According to r²SCAN, decohesion between adjacent (101) planes in TiO2 in #136 (rutile-type, interlayer spacing 0.97 Å at the cleavage plane, O as the top layer of each surface) has an unrelaxed E_sep (opening δ = 0.15 Å) of 0.198 J/m2, an unrelaxed E_sep (opening δ = 0.3 Å) of 0.627 J/m2, an unrelaxed E_sep (opening δ = 0.41 Å) of 0.993 J/m2, an unrelaxed E_sep (opening δ = 0.45 Å) of 1.128 J/m2, an unrelaxed E_sep (opening δ = 0.6 Å) of 1.617 J/m2 and an unrelaxed E_sep (opening δ = 0.8 Å) of 2.188 J/m2.